Calculated properties

Compound & Method & Remark & Result \\
\hline
Pm-3n Nb3Au(111) on P63/mmc Tb(0001) & r2SCAN+rVV10 & - & ideal work of separation (W_sep) 3.33 J/m2; shortest interatomic distance across the interface 2.81 Å; work function difference (Nb₃Au minus Tb) 0.769 eV \\
W(110) on ZrO2(101) (tetragonal zirconia structure) & r2SCAN+rVV10 & this method failed a lab check: a work of adhesion's change between two substrates & separation work 1.79 J/m2; work of adhesion (limited to the metal's work of cohesion) 1.79 J/m2; Young contact angle θ_Y 123 ° \\
InGaAs₂ (100) (P4̄m2) [zincblende (110)] on OsSb₂ (010) (Pnnm) & r2SCAN+rVV10 & - & ideal work of separation (W_sep) 1.42 J/m2; shortest interatomic distance across the interface 2.55 Å; interface dipole potential step ΔV 0.0994 eV \\
PtGe (001) (Pnma) on HoHg (100) (Pm3̄m) & r2SCAN+rVV10 & - & ideal work of separation (W_sep) 3.58 J/m2; shortest interatomic distance across the interface 2.74 Å; work function difference (PtGe minus HoHg) 1.35 eV \\
Al (111) (Fm3̄m) on HfB₂ (0001) (P6/mmm), coincidence cell 2 & r2SCAN+rVV10 & - & ideal work of separation (W_sep) 3.73 J/m2; shortest interatomic distance across the interface 2.71 Å; work function difference (Al minus HfB₂) -0.682 eV \\
ZrIr₃ (111) (Pm3̄m) on MoS₂ (0001) (P6₃/mmc) & r2SCAN+rVV10 & this method failed a lab check: work of separation & ideal work of separation (W_sep) 1.90 J/m2 \\
P63mc ZnO(0001)B on F-43m GaN(111)A & r2SCAN+rVV10 & - & ideal work of separation (W_sep) 4.69 J/m2; shortest interatomic distance across the interface 1.89 Å; interface dipole potential step ΔV 0.124 eV \\
ZnS (110) (F4̄3m) on K₃AuO (110) (Pm3̄m), coincidence cell 3 & r2SCAN+rVV10 & - & ideal work of separation (W_sep) 0.210 J/m2; shortest interatomic distance across the interface 3.10 Å; interface dipole potential step ΔV 1.43 eV \\
GeS (100) (Pnma) on TiO₂ (100) (P4₂/mnm), coincidence cell 2 & r2SCAN+rVV10 & - & ideal work of separation (W_sep) 0.282 J/m2; shortest interatomic distance across the interface 2.90 Å; interface dipole potential step ΔV -0.396 eV \\
AlSb (110) (F4̄3m) on Ca₂Ge (011) (Pnma) & r2SCAN+rVV10 & - & ideal work of separation (W_sep) 1.13 J/m2; shortest interatomic distance across the interface 2.55 Å; interface dipole potential step ΔV 1.93 eV \\
Fm-3m NbN(100) on P63/mmc Er(10-11), fit 4 & r2SCAN+rVV10 & - & ideal work of separation (W_sep) 2.98 J/m2; shortest interatomic distance across the interface 2.19 Å; work function difference (NbN minus Er) -0.0749 eV \\
BaO (100) (Fm3̄m) on LiAlSi (100) (F4̄3m) & r2SCAN+rVV10 & - & ideal work of separation (W_sep) 1.36 J/m2; shortest interatomic distance across the interface 1.81 Å; interface dipole potential step ΔV -2.89 eV \\
RuAl₂ (001) (Fddd) on SrZn₂P₂ (0001) (P3̄m1) & r2SCAN+rVV10 & - & ideal work of separation (W_sep) 1.64 J/m2; shortest interatomic distance across the interface 2.49 Å; interface dipole potential step ΔV 0.402 eV \\
Fm-3m RbCl(110) on P21/m ZrSe3(001) & r2SCAN+rVV10 & - & ideal work of separation (W_sep) 0.206 J/m2; shortest interatomic distance across the interface 3.52 Å; interface dipole potential step ΔV -0.0859 eV \\
Pd (111) (Fm3̄m) on Pd₃Sn (111) (Pm3̄m) & r2SCAN+rVV10 & - & ideal work of separation (W_sep) 3.55 J/m2; shortest interatomic distance across the interface 2.74 Å; work function difference (Pd minus Pd₃Sn) 0.528 eV \\
Si₃N₄ (112̄0) (P6₃/m) on TiO₂ (100) (P4₂/mnm), coincidence cell 3 & r2SCAN+rVV10 & - & ideal work of separation (W_sep) 2.23 J/m2; shortest interatomic distance across the interface 1.63 Å; interface dipole potential step ΔV 2.02 eV \\
YZn (110) (Pm3̄m) on ThSiO₄ (110) (I4₁/amd) & r2SCAN+rVV10 & this method failed a lab check: work of separation & ideal work of separation (W_sep) 1.52 J/m2 \\
VNi₃ (112) (I4/mmm) on NiSi₂ (111) (Fm3̄m) & r2SCAN+rVV10 & - & ideal work of separation (W_sep) 3.82 J/m2; shortest interatomic distance across the interface 2.13 Å; work function difference (VNi₃ minus NiSi₂) 0.445 eV \\
β-gallia-type Ga₂O₃ (100)/W (110) interface & r2SCAN+rVV10 & this method failed a lab check: a work of adhesion's change between two substrates & separation work 1.90 J/m2; work of adhesion (limited to the metal's work of cohesion) 1.90 J/m2; Young contact angle θ_Y 121 ° \\
CaCd₂Sb₂ (0001) (P3̄m1) on Li₂O (111) (Fm3̄m) & r2SCAN+rVV10 & - & ideal work of separation (W_sep) 0.469 J/m2; shortest interatomic distance across the interface 2.35 Å; interface dipole potential step ΔV 1.61 eV \\
HfSe₂ (0001) (P3̄m1) on CaF₂ (111) (Fm3̄m) & r2SCAN+rVV10 & - & ideal work of separation (W_sep) 0.296 J/m2; shortest interatomic distance across the interface 3.38 Å; interface dipole potential step ΔV -0.368 eV \\
BN (100) (F4̄3m) on BaCu₂O₂ (001) (I4₁/amd) & r2SCAN+rVV10 & - & ideal work of separation (W_sep) 2.05 J/m2; shortest interatomic distance across the interface 1.38 Å; interface dipole potential step ΔV 1.79 eV \\
Cu₃Ge (001) (Pmmn) on TeO₂ (101) (P4₁2₁2) & r2SCAN+rVV10 & this method failed a lab check: work of separation & ideal work of separation (W_sep) 0.626 J/m2 \\
Sb (0001) (R3̄m) on NbRh₃ (110) (Pm3̄m) & r2SCAN+rVV10 & - & ideal work of separation (W_sep) 3.58 J/m2; shortest interatomic distance across the interface 2.61 Å; work function difference (Sb minus NbRh₃) 0.349 eV \\